Within r2SCAN, FeSi-type RuGe is found to have a cohesive energy of 5.35 eV per atom. Within r2SCAN, CeB6 [Pm-3m] is found to have a cohesive energy of 6.46 eV per atom. Within r2SCAN, tetragonal thallium monosulfide [I4/mcm] is found to have a cohesive energy of 2.83 eV per atom. Within r2SCAN+rVV10, orthorhombic Ni3V2O8 (nickel orthovanadate) [Cmce] is found to have a cohesive energy of 5.65 eV per atom. Within r2SCAN, tetragonal Sc2Co [I4/mcm] is found to have a cohesive energy of 4.39 eV per atom. Measurements on RbH (Fm-3m) find a cohesive energy of 1.82 eV per atom. Within AFQMC, rock-salt rubidium hydride (cell and ions relaxed in r2SCAN+rVV10) is found to have a cohesive energy of 1.85 eV per atom. spinel silver(I) tungstate was studied in r2SCAN, where its cohesive energy equals 4.96 eV per atom. Within r2SCAN+rVV10, C15 ZrFe2 [Fd-3m] is found to have a cohesive energy of 5.48 eV per atom. Within r2SCAN, C15 LaRu2 is found to have a cohesive energy of 5.61 eV per atom. Within r2SCAN+rVV10, orthorhombic MgTe2O5 [Pbcn] is found to have a cohesive energy of 4.29 eV per atom. Within r2SCAN, cubic Li2ZnGe [F-43m] is found to have a cohesive energy of 2.48 eV per atom. Measurements on LiI (Fm-3m) find a cohesive energy of 128.5 kcal/mol. cubic LiI (lithium iodide) [Fm-3m] was studied in r2SCAN, where its cohesive energy equals 2.78 eV per atom. orthorhombic PtSi [Pnma] was studied in r2SCAN, where its cohesive energy equals 5.86 eV per atom. Within r2SCAN, cubic LaPdBi [F-43m] is found to have a cohesive energy of 4.53 eV per atom. orthorhombic Sr2SnS3F2 [Pnma] was studied in r2SCAN, where its cohesive energy equals 4.59 eV per atom. Within r2SCAN+rVV10, monticellite (CaMgSiO4) [Pnma] is found to have a cohesive energy of 6.15 eV per atom. Experimentally, BeCl2 (phase not stated) has a cohesive energy of 3.66 eV per atom (heats of formation). Within RPA, α-beryllium chloride (cell and ions relaxed in r2SCAN+rVV10) is found to have a cohesive energy of 3.51 eV per atom. monoclinic TlGaSe2 [C2/c] was studied in r2SCAN, where its cohesive energy equals 3.19 eV per atom. Within r2SCAN, hexagonal PbTaSe2 [P-6m2] is found to have a cohesive energy of 4.71 eV per atom. Within r2SCAN+rVV10, α-cadmium arsenide [I41/acd] is found to have a cohesive energy of 2.17 eV per atom. Within r2SCAN+rVV10, delafossite palladium cobaltate is found to have a cohesive energy of 4.90 eV per atom. Within r2SCAN+rVV10, hexagonal W5B21 [P63/m] is found to have a cohesive energy of 6.93 eV per atom. beta-HfB2O5 was studied in r2SCAN+rVV10, where its cohesive energy equals 7.29 eV per atom. La2MgTiO6 [P21/c] was studied in r2SCAN, where its cohesive energy equals 6.69 eV per atom.